Simulation summary

Sn<sub>2</sub>HfS<sub>6</sub>, freestanding sheet by MS0 → E<sub>vac</sub> − E<sub>CBM</sub> 5.5 eV
Sr<sub>2</sub>P<sub>2</sub>O<sub>5</sub> [#71] by MACE-MPA-0 (machine-learned potential) (remark: doubtful: it relaxed to a cell whose proportions differ from the given one's by over 8%; without LO-TO splitting) → highest-frequency Γ mode without LO–TO splitting 895 1/cm
ScRhSnAl<sub>4</sub> [#123], -0.5% biaxial strain in the (100) plane by SevenNet-l3i5 (machine-learned potential) → E(ε) − E(0) 0.450 meV/atom, average in-plane normal stress (+ tensile, − compressive) -0.817 GPa
Be<sub>2</sub>SnPbPAs<sub>3</sub> [#1] by r2SCAN → V/N 22 Å3/atom
Ta4Ni [Fmmm] by r2SCAN → D(E) averaged from about 0.2 eV below to about 0.2 eV above E<sub>F</sub> 1.061 states/eV per atom
Zn<sub>2</sub>SbV<sub>3</sub>O<sub>8</sub> [#166] by PET-OMat-S (machine-learned potential) (remark: not the ground state; without LO-TO splitting) → highest-frequency Γ mode without LO–TO splitting 580 1/cm
Au<sub>7</sub>Ge [#225] by sX-LDA (remark: doubtful) → D(E) averaged from about 0.2 eV below to about 0.2 eV above E<sub>F</sub> 0.325 states/eV per atom
Cu<sub>3</sub>AuSn<sub>6</sub> [#166] by vdW-DF2 → calculated band-gap energy 0.0 eV
GaSe<sub>2</sub> [#1] by M08-HX → calculated minimum direct band gap 4.014 eV
Ti<sub>2</sub>CrMo [#123] by rMS-RPBEl (remark: doubtful: it includes the strain energy of another functional's geometry) → E<sub>f</sub> 0.0 eV per atom
Mn<sub>2</sub>Ga<sub>2</sub>Se<sub>5</sub> [#164] by rVV10 (remark: not the ground state) → Hill Young's modulus E<sub>H</sub> 48.84 GPa, elastic constant C<sub>11</sub> 74.23 GPa, elastic constant C<sub>12</sub> 26.09 GPa, elastic constant C<sub>13</sub> 18.96 GPa, elastic constant C<sub>33</sub> 64.31 GPa, elastic constant C<sub>44</sub> 13.09 GPa
AgPd<sub>2</sub>Zn [#123], started as P4/mmm by LDA → speed of sound (shear waves, polycrystal) 2.158 km s⁻¹, Debye temperature (elastic) 298.9 K